With r2SCAN+rVV10, we obtain for the reaction Al-O + H2 → Al-H + H-O of one molecule with one Al-O bond in amorphous HfAl2O5 network (at one 1.79 Å bond picked as typical, with the attacked Al bonded to 4 O, and the leaving O to 1 Al and 2 Hf at angles of 120° and 128° to the bond) (remark: a learned potential made the glass) a zero-point correction ΔE_ZPE for the intact molecule adjacent to the bond before reaction (vs. isolated molecule and pristine glass) of 0.17 eV.
Calculations on the reaction Si-O + HCl → Si-Cl + H-O of one molecule with one Si-O bond in amorphous SiO2 of ordinary density, built by bond switching (at one 1.63 Å bond picked for a low product, with the attacked Si bonded to 4 O, and the leaving O to 2 Si at an angle of 130° to the bond) with r2SCAN+rVV10 (remark: the glass is a bond-switching model) yield a zero-point correction ΔE_ZPE for the intact molecule adjacent to the bond before reaction (vs. isolated molecule and pristine glass) of 0.06 eV and a reaction-energy zero-point correction ΔZPE (free gas and pristine glass as reference) of 0.13 eV.